Simulation summary

We ran HSE06 on r2SCAN geometries on an O atom (bonded to 2 Ga and 1 Zn at 1.89 to 1.96 Å) in amorphous InGaZnO4 with a low mass density of 4.75 g cm⁻³ (defect-free, quenched sample 5) (remark: such values missed their lab check; a learned potential made the glass) and found that its ¹⁷O quadrupole coupling C_Q (eQV_zz/h) is 3.37 MHz.